Simulation summary

1. Zr₂N₂O [I4/mmm], +3% biaxial strain in the (100) plane, other dimensions held: DFT-PBEsol (remark: doubtful) average electron effective mass 0.35 m_e
2. NbFeIrNi [Pmmm], -4.5% biaxial strain in the (001) plane: PBEsol+DMFT maximum long-time d-shell magnetic moment in the paramagnetic phase 0.684 Bohr magnetons, max. instantaneous d moment 1.854 Bohr magnetons, quasiparticle mass enhancement 1.735
3. ordered In₀.₇₅Al₀.₂₅Sb [C2/c]: DFT-r2SCAN (remark: doubtful: it includes the strain energy of another functional's geometry) ΔE relative to the C2/m ordered structure (42% unlike pairs) 7.282 meV/atom
4. LuZrSbO6 [P312]: TASK (remark: doubtful) harmonic average of the effective mass of holes over crystal directions 1.835 m_e
5. Y₂SSe₂ [R3m]: vdW-DF2 formation enthalpy -2.05 eV atom⁻¹
6. PbCd₂ [Fm-3m]: DFT (LDA) formation enthalpy 0.19 eV atom⁻¹
7. Al₂Ag₂Co [Imm2]: DFT (LDA) electronic DOS in a window of about ±0.2 eV centered on the Fermi energy 0.428 states/eV per atom
8. TaMoNiAl [F-43m]: rMS-RPBEl electronic DOS in a window of about ±0.2 eV centered on the Fermi energy 0.404 states/eV per atom, avg. Fermi velocity v_F 2.280 10⁵ m/s
9. tetragonal yttrium disilicide, +2.4% biaxial strain in the (001) plane: PET-OMat-S (machine-learned potential) strain energy E_s 3.606 meV/atom, ⟨σ_∥⟩ (tension positive) 0.595 GPa
10. Se2I [C2/m]: SevenNet-l3i5+D3(BJ) (machine-learned potential) formation enthalpy -0.14 eV atom⁻¹
11. AlCuZr [Imma], -3% uniaxial strain along [010]: EAM (force field) strain energy E_s 4.289 meV/atom, uniaxial tensile stress (negative in compression) -2.837 GPa
12. Ge₆SnS₃Se₄ [Cm]: MACE-MPA-0 (machine-learned potential) formation enthalpy -0.24 eV atom⁻¹
13. InTeS [P21/c]: PBEsol+D3(BJ) (remark: doubtful: it includes the strain energy of another functional's geometry) formation enthalpy -0.39 eV atom⁻¹
14. InCoZrMg [P4₂/mmc]: HLE17 maximum local spin moment 1.602 Bohr magnetons
15. Ba4PbO5 [I4/m]: MACE-MPA-0 (machine-learned potential) formation enthalpy -2.30 eV atom⁻¹
16. Fe₃CrS₄ [P-43m]: DFT (LDA) electronic DOS in a window of about ±0.2 eV centered on the Fermi energy 0.873 states/eV per atom, spin polarization near the Fermi level 2.04 %, maximum local spin moment 0.331 Bohr magnetons
17. PdBaO₃ [P6₃/mmc]: PBE0+SOC calculated E_g 3.91 eV
18. GaCdPd₁₀As₂ [Pmmm], +1% biaxial strain in the (100) plane: PET-OMAD-S (machine-learned potential) cell volume per atom 15.6 Å3/atom
19. Al₃Co₂Fe₃ [R3m], at 6 GPa: DFT-r2SCAN (remark: doubtful) net magnetization 0.50 μ_B/atom
20. YInK₂I₆ [R3]: DFT-PBEsol average electron effective mass 0.71 m_e
21. Hg₅MgS₆ [C222]: PET-MAD-S 1.6 (machine-learned potential) (remark: without LO-TO splitting) highest optical phonon frequency at Γ 337 cm-1
22. Zn₂SnPbSe₄ [R3m]: DFT-HSE06 calculated E_g 0.00 eV
23. SrMoTeO6 [P312]: DFT-PBEsol (remark: doubtful) calculated lowest direct band-gap energy E_dir 1.413 eV
24. gold trichloride [P2₁/c]: r²SCAN+D3(BJ) (remark: doubtful) harmonic average of the effective mass of holes over crystal directions 2.146 m_e
25. SnGa₂Te [I-42d], +3% uniaxial strain along [100], other dimensions held: PET-OMat-S (machine-learned potential) strain energy E_s 4.503 meV/atom, uniaxial tensile stress (negative in compression) 1.487 GPa
26. ordered TaMo₀.₅W₀.₅SiC₃ [Cm], +2.4% biaxial strain in the (001) plane: DFT-r2SCAN lattice parameter a 18.20 Å, b-axis lattice constant 3.262 Å, c-axis length 5.455 Å, theoretical density 8.391 g/cm^3, average distance from each atom to its closest neighbor 1.994 Å, shortest center-to-vertex distance in the Mo coordination polyhedron 2.054 Å
27. SrB₂PtO₆ [R-3]: MACE-MPA-0 (machine-learned potential) formation enthalpy -2.16 eV atom⁻¹
28. Ni₃Pt₄Pd [I4/mmm]: PET-OMat-S (machine-learned potential) cell volume per atom 13.9 Å3/atom
29. Zn₂CoGe [P6₃/mmc]: rMS-RPBEl (remark: doubtful: it includes the strain energy of another functional's geometry) formation enthalpy -0.13 eV atom⁻¹
30. C18H10Cl2O2S2 [P21/c]: HSE06+D3(BJ) calculated lowest direct band-gap energy E_dir 1.922 eV, harmonic average of the effective mass of holes over crystal directions 2.940 m_e
31. PtLi₂Br₆ [Fm-3m]: DFT-PBEsol (remark: doubtful) harmonic average of the effective mass of holes over crystal directions 0.929 m_e
32. PbSnMg2Se4 [R3m]: PET-OMat-S (machine-learned potential) polycrystalline shear modulus in the Voigt-Reuss-Hill approximation 28.13 GPa, Young's modulus (Voigt–Reuss–Hill average) 71.47 GPa, C11 82.09 GPa, C12 31.01 GPa, C13 38.26 GPa, C33 89.67 GPa